clean Cu(100) surface, tricarbonyl(trimethylenemethane)ruthenium adsorbed on a full inhibitor layer of (dimethylamino)trimethylsilane (bound by SiMe3(NMe2) → SiC5H14N* + ½ H2; 2.0 per nm²), in-plane cell area 1.01 nm², pressure of the gas 10 Pa; transition-state theory on optB88-vdW//r²SCAN+rVV10 (remark: not checked against measurements; with estimated vibrations); log10 θ_eq of the intact molecule at 250 °C, neglecting reactions: -7.3